Calculated properties

According to r²SCAN+rVV10, the band of the wag of CH2 bonded to two C (mixed with the C-C stretch of CH bonded to two C and Ru; bend of CH bonded to two C and Ru; one mode per cell) at the reacting site before the step O-H* + O-Ru(EtCp)* → (O)2Ru* + EtCpH (earlier: Ru(EtCp)(dmpd) binds at O-H and loses dmpd as Hdmpd; dmpd = 2,4-dimethylpentadienyl) on amorphous SiO2 with 4.1 OH per nm² (1.5 nm² cell) (remark: not checked against measurements; one small patch, and a learned potential made the glass) has an infrared intensity (per cell, field normal to the surface) of 0.0 km/mol. According to LC-ωPBE-D3(BJ)/SMD//B3LYP-D4, the aqueous cleavage of the In-O bond of InCl2(H2O)-OIn(OH)2(H2O) (a cluster model of In2O3) by H3PO4 (3 further explicit waters, etchant at 1 mol/L, a path on which the metal first binds the new group) (remark: this method missed its lab check; the change with temperature is unreliable; the metal has fewer neighbors than in many solids, so may react far more easily than its film; the metal may hold too few waters; ωB97M-V's barriers on metals are below measured ones; forms with a further bridge, which can be much lower, were left out) has a log10 of the Eyring rate per bond in s⁻¹ (80 °C, 1 mol/L of etchant) of 7.9 and a log10 of the Eyring rate per bond in s⁻¹ (160 °C, 1 mol/L of etchant) of 8.7. At the ωB97M-V/SMD//B3LYP-D4 with no outer waters level, the aqueous conversion of [VO(C6H5O7)(OH)(H2O)]⁻ (distorted octahedral, singlet, ligand bound by 1 alcohol O and 2 carboxyl O, protonated at carboxyl O) to [VO2(C6H6O7)(H2O)]⁻ (trigonal bipyramidal, singlet, ligand bound by 1 alcohol O and 1 carboxyl O, protonated at carboxyl O ×2) (balanced by liquid water; ligand, in any protonation state: citrate) (remark: not checked against measurements) shows a standard Gibbs energy change at 25 °C of -2.3 kJ/mol. At the HSE06 ΔSCF on r²SCAN+rVV10 geometries level, an N atom (in Cl4H3N2Si2; bonded to 2 H and N; donating an H bond to N) of the adsorbed product of the step N-Si(SiCl3)Cl2* + N2H4 → N-Si(SiCl3)Cl(NHNH2)* + HCl (earlier: Si2Cl6 binds at N-H and loses Cl as HCl; SiCl3 = trichlorosilyl) on β-Si3N4(0001) termination carrying 6.0 NH2 + 6.0 NH per nm² (0.67 nm⁻² coverage) (remark: its lab check passed, but had no case like this; the product may have lower forms) shows a core-level N 1s binding energy (from the vacuum level of the adsorbate-free surface, calibrated to one measured line) of 404.32 eV and a core-level N 1s binding-energy shift (relative to the substrate's own line) of 3.89 eV. At the RPBE//rev-vdW-DF2 level, the elementary step CH3OH* → CH3O* + H* on Ru(0001) precovered with 1.9 cyclopentadienyl groups per nm² (slab cell with a surface area of 1.59 nm²) (remark: any barrier to entering the layer is left out) shows an energy of the transition state relative to the gas-phase reactant of 0.75 eV. According to r2SCAN, an intact In–O bond close to the Al2O3/In0.5Ga0.5As(001) interface with cation termination (0.5 Å into the amorphous Al2O3 from interface 1, the upper cation-terminated (001) face of In0.5Ga0.5As against Al2O3, total charge 0, reaction: among the atoms of In-O + HF, a step that breaks In-O and F-H and forms O-H) (remark: one path at one site in one model; not checked against measurements) has a reaction energy (final less initial state) of -1.08 eV. At the HSE06-D3(BJ)//r²SCAN+rVV10 level, the ligand transfer O* + Hacnac → O-H* + acnac* (acnac = 4-iminopent-2-en-2-olate), which hands acnac to a top Ti atom (originally bonded to 5 O) on (110)-oriented rutile TiO2 with a bare surface (1.15 nm² slab cell) (remark: not checked against measurements; sensitive to the slab's thickness) shows an activation barrier (from the adsorbed state) of 0.65 eV, a transition-state energy (relative to the separated reactants) of -1.49 eV and a reverse barrier of 0.39 eV. At the r²SCAN+rVV10 level, the band of the bend of OH bonded to two Al (one mode per cell) at the reacting site before the step O-MoCl4* + H2O → O-MoCl3(OH)* + HCl (earlier: MoCl5 binds at O-H and loses Cl as HCl) on hydroxylated α-Al2O3(0001), with 15.3 bridging OH per nm² (1.4 nm² cell) (remark: such values missed their lab check in r2SCAN+rVV10) shows a harmonic wavenumber of 880 cm-1 and a harmonic wavenumber with D in place of H of 706 cm-1. At the PBEsol (partly with r²SCAN force constants) + T-matrix and Boltzmann transport level, a nickel interstitial defect in GaN (neutral defects, 1 × 10²⁰ cm⁻³, directionally averaged) (remark: the same calculation in r2SCAN missed its lab check; rough, as an atom is too loosely held to be harmonic) shows a lattice thermal conductivity at 300 K (free paths limited by boundaries to 20 nm) of 15.4 W/(m K), a lattice thermal conductivity at 300 K (free paths limited by boundaries to 100 nm) of 31.6 W/(m K) and a lattice thermal conductivity at 300 K (free paths limited by boundaries to 1000 nm) of 51.7 W/(m K). According to r²SCAN+rVV10, ZnEt2 adsorbed on fluorinated bixbyite Y2O3(111), with 9.3 F per nm² (coverage 0.52 per nm², intact) (remark: one of several forms of this termination) has a deformation energy of the surface of 0.17 eV, a deformation energy of the adsorbate of 0.44 eV, an interaction energy of the deformed adsorbate and surface of -1.63 eV and a nonlocal dispersion term of the adsorption energy of -0.39 eV. According to RPBE//rev-vdW-DF2, SiH2I2* dissociation into SiHI2* and H* on Si-terminated TaSi2(10-12) with 6.5 preadsorbed I atoms per nm² (slab cell with a surface area of 1.53 nm²) (remark: the barrier may be far too high, as the path may not begin at the reactant's lowest pose; the surface itself rearranges; the search may have missed a lower arrangement of the layer; a lower path, on which other bonds change too, may exist; it binds differently on the clean surface; the clean surface's value is doubtful) has an energy of the transition state less that on the clean surface, both relative to the gas of 3.61 eV. At the r2SCAN level, a palladium interstitial defect in NbB2 (space group P6/mmm, no. 191) (remark: not checked against measurements; the ideal crystal is unstable in this method; it pushes an atom of B off its site) shows a solution energy (against bulk Pd) of 6.79 eV. According to TASK, the oxygen vacancy near the interface of nitridation-treated SiO2 on the polar surfaces of 4H-SiC (interface 2: nitrided SiO2/4H-SiC(000-1), C face, depth into amorphous SiO2: 5.4 Å, site coordination: 2 Si) (remark: one site in one model; the carrier is trapped on other atoms nearby; its rebonding leaves an atom further out short of a bond; the same calculation in HSE06 missed its lab check) has a transition level above valence band of 4H-SiC (+1/0) of 1.36 eV. At the r²SCAN on HSE06 geometries level, a chromium-for-boron substitution in c-BN (charge -1, spin 2, about Cs symmetry, nucleus: Cr with 4 N at 1.84 to 1.87 Å, part of the defect and with the most spin) (remark: not checked against measurements) shows a quadrupole coupling eQVzz/h of ⁵³Cr of -53.7 MHz. At the PBEsol level, the band of the bend of OH bonded to Mo and two Zr (the lower in wavenumber of 2 such; one mode per cell) at the reacting site after the step O-H* + MoO2Cl2 → O-MoO2Cl* + HCl on (001) facet of monoclinic ZrO2 hydroxylated to 7.5 bridging OH sites per nm² (1.1 nm² per periodic cell) (remark: not checked against measurements; the product may have lower forms; less sure, as it couples to atoms that were held; rough, from few k-points) shows an infrared intensity (per cell, summed over both in-plane directions) of 390 km/mol. According to PBEsol on r²SCAN geometries, the recoil ejection of HfF from the surface of fluorinated monoclinic HfO2(001) with 7.6 bridging F per nm², then modified by replacing O with 2 F at 0.9 per nm² (HfF pushed outward along the surface normal as a whole, 3 Hf-O and 3 Hf-F bonds to the substrate, Hf 1.70 Å under the highest atom, 1.06 nm² surface cell, 0 K) (remark: not checked against measurements) has a frozen-atom removal energy (to take neutral HfF far away with every atom frozen) of 20.34 eV. According to LAK on r²SCAN geometries, H_O-doped cubic SrTiO3 (Pm-3m) at 4.17% O-site occupancy (2.1×10^21 cm^-3) (neutral dopants on a regular lattice, r2SCAN cell of the dopant-free crystal, SOC off) (remark: not checked against measurements) has a shift of the valence band edge on doping (aligned at the host's cores) of -0.080 eV, a spectral weight kept by the valence band edge of 80 %, a share of the valence band edge on H of 0.0 %, a shift of the conduction band edge on doping (aligned at the host's cores) of 0.160 eV, a spectral weight kept by the conduction band edge of 99 % and a share of the conduction band edge on H of 0.0 %. At the r2SCAN level, interstitial As in rhombohedral LaAlO3 (space group R-3c) (in the lowest form on its migration path) (remark: rough, as the host's stress is far from linear; depends on the cell's size; a rival form or path lies close; not checked against measurements) shows a relaxation volume (charge -1, Fermi level at the valence band top) of 34.1 Å³ and a relaxation volume (charge -1, Fermi level at the conduction band bottom) of 35.0 Å³. According to LAK on r²SCAN geometries, an O atom (bonded to 2 In and 2 Zn; 3.71 Å from the defect) at interstitial H (charge -1; as a hydroxyl; nearest metals In at 2.3 Å, Zn at 2.5 Å, In at 2.5 Å, In at 2.7 Å and Zn at 3.0 Å) in amorphous In-Ga-Zn-O (In:Ga:Zn = 5:1:3) (remark: such values missed their lab check; a learned potential made the glass; metals trap two of the electrons, and in HSE06 such forms are almost never as stable as charge +1; includes a lasting rearrangement of the glass) has a quadrupole coupling C_Q of ¹⁷O of 4.68 MHz. According to LAK + Landauer transport, interstitial O at the asymmetric 35.4° grain boundary (1 -4 1)/(-11 -4 5) (Σ27) in fcc Ir (site ranked 1 of 123 from the most stable by a learned potential, 1.06 solute atoms per nm²) (remark: the same calculation in r2SCAN missed its lab check on pure metals' clean boundaries) has a specific resistance added to the clean boundary's of 0.040 fΩ m², a specific resistance of 0.689 fΩ m², a mean electron reflection probability (incident from the (1 -4 1) grain) of 58.4 %, a mean electron reflection probability (incident from the (-11 -4 5) grain) of 57.6 % and a Landauer conductance per area of 0.8414 ×10¹⁵ S/m². According to ωB97M-V/SMD//B3LYP-D4, the aqueous oxidation of the Ge-Si bond of GeH(SiH3)(OH)-SiH3 (a cluster model of SiGe) by H2O2 with NH3 (3 further explicit waters, etchant at 1 mol/L, its parts already together, multistep oxidation) (remark: this method missed its lab check; ωB97M-V's barriers for Ge and SiGe are far above those from measured etch rates) has a Gibbs energy barrier at 25 °C (largest rise from the reactants or any minimum reached first) of 65.8 kJ/mol and a log10 of the Eyring rate per bond in s⁻¹ (25 °C, 1 mol/L of preassociated etchant) of 1.3. At the DD-PBE0 on r²SCAN geometries level, nickel interstitial in amorphous La2O3 (Fermi level in the centre of the gap) (remark: not checked against measurements; a learned potential made the glass) shows a most stable charge state of 2 e. According to r²SCAN-D4/SMD//B3LYP-D4, the aqueous oxidation of the Ge-Si bond of GeH2-Si on an edge of a ten-atom cage cut from silicon and capped with H, as on a (100) face, with Si elsewhere (a cluster model of SiGe) by H2O2 (explicit solvation by 3 extra waters, 1 molar etchant, oxidation in more than one elementary step) (remark: this method missed its lab check) has a Gibbs energy of the reactant complex relative to the separated reactants (25 °C) of 26.6 kJ/mol, a Gibbs energy of the intermediate relative to the separated reactants (with the bond whole, 25 °C) of 83.6 kJ/mol, a Gibbs energy of the second transition state relative to the separated reactants (Ge-O forms, Ge-Si breaks, O-O breaks and H transfer, 25 °C) of 91.3 kJ/mol and a Gibbs energy of the product complex relative to the separated reactants (25 °C) of -366.5 kJ/mol. According to r²SCAN molecular dynamics, a recoiling P atom in GaP (space group F-43m, no. 216) (E_PKA = 13.1 eV, single run, coordination 4 Ga, 144-atom box, 0 K, recoil angle ≈3° to [100] and 52° to a PKA-to-neighbor bond vector, impact parameter b = 1.8 Å for Ga 4.2 Å ahead) has a distance of the struck atom from its site (at 3.76 fs) of 0.34 Å, a distance of the struck atom from its site (at 5.04 fs) of 0.45 Å, a distance of the struck atom from its site (at 7.69 fs) of 0.67 Å, a distance of the struck atom from its site (at 12.04 fs) of 1.00 Å, a distance of the struck atom from its site (at 17.01 fs) of 1.33 Å and a distance of the struck atom from its site (at 26.73 fs) of 1.88 Å. At the r2SCAN level, ZnSe (space group F-43m) (in shear on (111) along [1-10], other stresses relaxed) shows a distance between the Zn-Se neighbours that the load stretches most (at 0% shear strain) of 2.454 Å, a distance between the Zn-Se neighbours that the load stretches most (at 1.4% shear strain) of 2.455 Å, a distance between the Zn-Se neighbours that the load stretches most (at 3.5% shear strain) of 2.455 Å, a distance between the Zn-Se neighbours that the load stretches most (at 7% shear strain) of 2.458 Å, a distance between the Zn-Se neighbours that the load stretches most (at 10.5% shear strain) of 2.464 Å and a distance between the Zn-Se neighbours that the load stretches most (at 14% shear strain) of 2.471 Å. According to rev-vdW-DF2, an ordered monolayer of the thiol C6H5F9S (R-SH → RS* + ½ H2, R = 1H,1H,2H,2H-perfluorohexyl) on bare Pt(111) (3 molecules per nm², 1 per cell) (remark: this kind of calculation missed its lab check) has a monolayer thickness (from the uncoated surface's top atom to the molecules', not counting H) of 7.9 Å. At the LAK on r²SCAN geometries level, an In atom (bonded to 6 O; 2.30 Å from the defect) at an O vacancy (charge +2; the missing O was bonded to 1 In and 3 Zn; nearest metals Zn at 2.3 Å, In at 2.3 Å, Zn at 2.6 Å, Zn at 2.7 Å and Zn at 2.7 Å) in amorphous indium zinc oxide with an atomic In:Zn ratio of 1:3 (remark: such values missed their lab check, which had only other elements; a learned potential made the glass) shows a quadrupole coupling C_Q of ¹¹⁵In of 100 MHz. According to rev-vdW-DF2, conversion of Mo(acac)* and H* into Mo* and Hacac* on an Mo(111) slab (Hacac: acetylacetone (enol), acac: acetylacetonate) (remark: this method puts whole depositions too far uphill) has a reaction energy (each species adsorbed separately) of 1.01 eV. According to ωB97M-V//ωB97X-D3(BJ), the gas-phase reaction of the rhodium amidinate complex Rh(Me-amd)(CO)2 with atomic chlorine to form Rh(CH3NC(CH2)NCH3)(CO)2 and HCl (Me-amd: N,N'-dimethylacetamidinate) (remark: this method missed its lab check on transition metals' reaction enthalpies) has a reaction enthalpy at 298 K of -26.8 kJ/mol, a Gibbs energy of reaction at 100 °C and 1 bar of -34.5 kJ/mol, a Gibbs energy of reaction at 200 °C and 1 bar of -37.2 kJ/mol, a Gibbs energy of reaction at 300 °C and 1 bar of -40.0 kJ/mol and a Gibbs energy of reaction at 400 °C and 1 bar of -43.0 kJ/mol. At the RPBE ΔSCF on r²SCAN+rVV10 geometries level, an I atom (bonded to H, and to Ti of the surface) of intact adsorbed HI on clean TiN(100) surface (0.86 nm⁻² coverage) (remark: not checked against measurements; at best metastable, as a reacted form is lower) shows a core-level I 3d5/2 binding-energy shift (relative to I bonded to H in gaseous HI, after adding the adsorbate-free surface's work function) of -3.74 eV. At the rev-vdW-DF2 level, subsurface interstitial H under the Al-terminated Al3Ta(110) surface (1.4 H atoms/nm², most stable site 2.15 to 5 Å deep) (remark: this method missed its lab check on pure metals) shows an absorption energy (H taken from gaseous ½ H2, negative if exothermic) of 0.47 eV and an energy relative to H on the surface of 0.43 eV. At the r²SCAN+rVV10 level, perovskite SrZrO3 with 1 La and 1 K co-substituted on the Sr site in 8 formula units (unstressed, most stable arrangement identified, Pm space group, pseudo-cubic notation with a ≤ b ≤ c) (remark: not checked against measurements; includes local shifts around the defects) shows a mean polar displacement of Zr along a of 0.000 Å, a mean polar displacement of Zr along b of 0.009 Å and a mean polar displacement of Zr along c of 0.018 Å.